DFT results

1. monoclinic hafnium dioxide (P2₁/c), defect pair of a hydrogen interstitial and a magnesium atom occupying a hafnium lattice site, charge 0, spin 1/2, about C1 symmetry, nucleus: O with 2 Hf at 2.06 to 2.10 Å and 1 O at 2.34 Å, with the most spin: HSE06 (remark: this charge is never the stable one) isotropic hyperfine parameter a for ¹⁷O -45.6 MHz, A_dip(¹⁷O) (A∥ = A_iso + 2A_dip) -109 MHz, e²qQ/h for ¹⁷O -12.5 MHz, EFG asymmetry parameter η 0.29, site spin magnetisation (Voronoi-cell integration) 0.705 electrons, N_s↑ − N_s↓ in the atom's PAW sphere 0.011 electrons
2. amorphous In-Ga-Zn oxide (In:Ga:Zn = 1:3:6), metal with a share of the trapped electrons at an O vacancy holding one H (charge -1; with two electrons trapped on metals): HSE06 ΔSCF on r²SCAN geometries (remark: not checked against measurements; a learned potential made the glass; without the cell's charged background, about 0.2 eV higher per unit of positive charge; most sites may ionize in a larger cell; some sites include a lasting rearrangement of the glass; most sites are probably less stable than at charge +1) Zn 2p core-level shift (CLS) averaged over 9 Zn sites and referenced to the mean Zn binding energy in the defect-free film -0.19 eV, ΔE_B(Zn 2p) relative to the Zn average in the defect-free film (minimum of 9 Zn sites) -0.89 eV, highest Zn 2p core-level shift among 9 Zn sites, relative to the mean Zn 2p binding energy of the defect-free film 0.33 eV
3. aqueous conversion of [TiF(OH)4]⁻ (trigonal bipyramidal, singlet) to [TiOF(OH)2(H2O)]⁻ (trigonal bipyramidal, singlet), stoichiometry completed with H₂O(l): ωB97M-V/SMD//B3LYP-D4 with no outer waters (remark: not checked against measurements) ΔG°(25 °C) 9.6 kJ/mol
4. borophosphosilicate glass with three B and two P to 14 Si (modelled as Si28B6P4O75), reaction Si-O + H2 → Si-H + H-O of one molecule with one Si-O bond, at one 1.62 Å bond picked as typical, with the attacked Si bonded to 4 O, and the leaving O to 2 Si at an angle of 143° to the bond: PBE0-D3(BJ) on r²SCAN+rVV10 geometries (remark: the same calculation in r2SCAN+rVV10 missed its lab check on reaction energies; the glass is a bond-switching model) product-state energy with the free molecule plus empty glass as the zero of energy (negative = more stable) 1.27 eV
5. HfF₄(100) slab, reaction Hf* + 4 F* + 2 HI(g) → Hf vacancy + HfF2I2(g) + 2 HF(g) at a top Hf atom (originally bonded to 6 F), lateral cell area of 1.52 nm²: rev-vdW-DF2//r²SCAN+rVV10 (remark: r2SCAN+rVV10 missed its lab check on which materials etch) overall ΔE per removed atom 3.42 eV
6. amorphous-phase SiO₂, one H2O molecule, most favorable site in one cell, center to nearest glass atom 1.93 Å before insertion, shortest contact after insertion 1.65 Å for H–O, no thermal motion: r²SCAN+rVV10 (remark: a learned potential made the glass) highest harmonic vibrational wavenumber of the guest in the rigid glass 3650 cm^-1, 2nd highest harmonic frequency of the guest (host atoms fixed) 3340 cm^-1, guest harm. vib. freq. (3rd highest, glass fixed) 1560 cm^-1, ω_harm of the guest (4th highest mode, fixed host) 1000 cm^-1, ω_harm of the guest (5th highest mode, fixed host) 680 cm^-1, ω_harm of the guest (6th highest mode, fixed host) 470 cm^-1
7. InGaZnO₄ (amorphous, bare surface), C atom (bonded to 3 H and Al; C-Al 2.03 Å) of intact adsorbed AlMe3, coverage = 0.86/nm2: r²SCAN ΔSCF on r²SCAN+rVV10 geometries (remark: its lab check passed, but had no case like this; one small patch, and a learned potential made the glass; at best metastable, as a reacted form is lower) C 1s BE (vs. E_vac of the adsorbate-free surface, one-point calibration to experiment) 289.61 eV
8. c-silicon, defect pair of a substitutional indium impurity and a substitutional arsenic impurity, most stable geometry for each charge state: r2SCAN relaxation volume in charge state 0 13.6 Å³, formation energy sensitivity to equibiaxial tensile strain in the (001) plane for the defect with charge 0, ∂E_form/∂ε -104 meV/%, strain sensitivity of the defect formation energy under [110] uniaxial tensile stress, signed minimum over orientations (q = 0) -51 meV/%, strain derivative of the defect formation energy for uniaxial stress along [110] (tensile strain positive), charge state 0, maximum over defect orientations -47 meV/%
9. gas-phase reaction Zr(OMe)3(OSiMe3) → Zr(OMe)3 + OSiMe3: ωB97M-V//PBE0-D3(BJ) (remark: not checked against measurements) bond dissociation enthalpy at 298 K 547.1 kJ/mol, Gibbs free energy change of the reaction at 298 K and 1 bar 489 kJ/mol, Gibbs free energy change of the reaction at 500 K and 1 bar 446 kJ/mol, Gibbs free energy change of the reaction at 700 K and 1 bar 402 kJ/mol
10. bare Mo(110) slab, bis(acetylacetonato)dioxomolybdenum adsorbed on a full inhibitor layer of aniline (bound by aniline → C6H6N* + ½ H2; 2.6 per nm²), less one molecule per cell,, lateral cell area: 1.54 nm²: transition-state theory on r²SCAN+rVV10 (remark: not checked against measurements; with estimated vibrations) Arrhenius parameter E_a of molecular desorption at 250 °C 5.55 eV, log10(A_des / s⁻¹) for molecular desorption at 250 °C 22.2, log10(k_des/s⁻¹) for molecular desorption at 150 °C -43.9, log10(k_des/s⁻¹) for molecular desorption at 250 °C -31.3, log10(k_des/s⁻¹) for molecular desorption at 350 °C -22.7
11. zinc-blende ZnSe, nickel interstitial, using elemental reference phases for the atomic chemical potentials: rev-vdW-DF2 with HSE06 band edges (remark: a lower state may be missing; not checked against measurements) energy of defect formation with the Fermi level at the gap centre 1.94 eV, ground-state defect charge for E_F − E_V = E_g/2 0.00 e
12. diamond-cubic germanium, carbon interstitial, C2v center of charge +1, computed at the host's experimental unit-cell dimensions: r2SCAN smallest bond length r(C–Ge) at the defect centre (64-site cell, one-point Brillouin-zone sampling) 1.855 Å, total magnetic moment (spin contribution) 1 μB
13. free pair of neutral argon and iron atoms, lowest potential curve found, separated-atom asymptote set to zero: scalar-relativistic Hartree-Fock (remark: not checked against measurements) pair interaction energy at an interatomic distance of 0.5 Å 913.7 eV, pair interaction energy at an interatomic distance of 0.6 Å 528.9 eV, pair interaction energy at an interatomic distance of 0.7 Å 296.3 eV, pair interaction energy at an interatomic distance of 0.8 Å 173.8 eV, pair interaction energy at an interatomic distance of 0.9 Å 111.1 eV, pair interaction energy at an interatomic distance of 1 Å 75.58 eV
14. beta-gallia, chromium atom occupying a gallium lattice site, gallium site having 4 oxygen neighbours, mean distance 1.84 Å, excess of spin-up over spin-down worth 1 μB at charge +2 and 2 μB at charge +1, charge +1 relaxed to a metastable form: DD-r²SCAN (remark: the host also self-traps holes; such barriers missed their lab check, and real ones can be far lower) E_b (Marcus), hole capture, q = +1 0.00 eV
15. HfZrO4 (Pc), W on Hf's site, polar orthorhombic phase, Hf and Zr in alternate (001) planes, charge +2: r2SCAN (remark: such values missed their lab check) defect-induced change in the 1s binding energy of one oxygen atom 1.8 Å from the center of the defect (initial-state model, relative to the perfect crystal) 1.67 eV, initial-state O 1s core-level binding-energy shift relative to the perfect crystal, averaged over 2 atoms 2.0 Å from the defect center (3rd highest value among 3 site types at that distance) 0.92 eV, initial-state O 1s core-level binding energy shift relative to the pristine crystal for an atom 2.0 Å from the defect center (2nd highest value among 3 inequivalent site types at that distance) 0.99 eV, initial-state ΔE_B(O 1s), defective minus perfect crystal, for a single atom 2.0 Å from the defect centre (highest signed value of 3 site types there) 1.14 eV, mean initial-state O 1s binding energy shift of 2 atoms at 2.2 Å from the defect centre, relative to the pristine crystal 0.56 eV, defect-induced change in the 1s binding energy of one oxygen atom 3.3 Å from the center of the defect (initial-state model, relative to the perfect crystal) 0.26 eV
16. P-doped 3C-SiC (F-43m) with 6.25% of the C sites substituted (3.0×10²¹ cm⁻³), periodic dopants in charge state q = 0, undoped lattice parameters from r2SCAN: r2SCAN (remark: not checked against measurements) shift of the Fermi level relative to the conduction band edge due to spin-orbit coupling (rigid-band undoped host, same electron count) 0.000 eV
17. three-Ga-backed N dangling-bond trap near Si₃N₄ on polar-face GaN, 0.9 Å into the GaN from interface 2, the N face, (000-1), of GaN against Si3N4, total charge 0, reaction: N• + H2 → N-H + H: HISS (remark: one path at one site in one model; the released atom ends up bonded, not free; the start is hardly a minimum; not checked against measurements) forward activation energy 0.09 eV, energy of reaction (final minus initial state) -1.11 eV
18. Ba-substituted perovskite SrTiO₃ (3 Ba on Sr sites per 4 formula units), lowest arrangement found, (001) film at 0% biaxial strain, space group Pm, pseudocubic axes a ≤ b: PBEsol on r²SCAN+rVV10 geometries (remark: not checked against measurements; for one orientation of the dopants) average a-axis dynamical effective charge of barium 2.78 e, mean barium dynamical effective charge along the b axis 2.78 e, mean barium Born dynamical charge along c 2.78 e, average a-axis dynamical effective charge of strontium 2.60 e, mean strontium dynamical effective charge along the b axis 2.60 e, mean strontium Born dynamical charge along c 2.61 e
19. TiSi₂(001) (Strukturbericht C54, clean surface), Mg atom (bonded to 7 C, and to 2 Si and Ti of the surface) of intact adsorbed MgCp2, coverage = 0.64/nm2: r²SCAN ΔSCF on r²SCAN+rVV10 geometries (remark: its lab check passed, but had no case like this; the thin slab distorts; the surface is metastable, as it has a lower form; partly dissociated, with a bond stretched by over 18%; its calibration, in a metal, may not carry over) binding energy E_b of the magnesium 2p3/2 level with respect to the Fermi energy after calibration to one experimental line 50.87 eV
20. added Co atom in a-SiCN:H (H content 39 at.%), charge state +3, ground-state site in each structural model, averaged over models: r2SCAN (remark: the glass is a bond-switching model; charge or spin leaves the guest in some cells) q_Bader(Co) 1.09 e, M_tot 2 μB
21. Ta(NH)F₄* on the N-terminated ε-TaN(10-11) surface: rev-vdW-DF2 (remark: this method missed its lab check; some starts fell apart, so it may be short-lived) ΔE_form (ref. Ta(s), HF(g), NH₃(g), H₂(g)) -8.55 eV
22. clean Si0.25Ge0.75(001)-2×1, band of the antisymmetric Si-H stretch of SiH3 bonded to Si (one mode per cell) at the reacting site after the step SiH4(g) → SiH3* + H* (at the two atoms of one dimer (bare Si and bare Si)), 2.5 nm² cell: rev-vdW-DF2 (remark: not checked against measurements; the product may have lower forms) IR band intensity per simulation cell (electric field along the surface normal) 0.6 km/mol
23. one Ir atom on free-standing graphene with a divacancy whose 4 rim atoms are alternately substituted by N and O: r²SCAN+rVV10 (remark: this method missed its lab check) E_bind at the most favourable binding site, free-atom reference, positive when bound 4.68 eV, ΔE at the most stable site vs. bulk Ir 2.91 eV, energy at the global minimum site vs. adatom on the pristine sheet -3.49 eV
24. aqueous conversion of [Zr(H2PO4)(OH)(H2O)6]²⁺ (dodecahedral, singlet, ligand bound by 1 phosphoryl O, protonated at phosphoryl O ×2) to [Zr(HPO4)(H2O)6]²⁺ (dodecahedral, singlet, ligand bound by 2 phosphoryl O, protonated at phosphoryl O), balanced by liquid water; ligand, in any protonation state: phosphate: r²SCAN-D4/SMD//B3LYP-D4 with no outer waters (remark: not checked against measurements) ΔG°(25 °C) -6.7 kJ/mol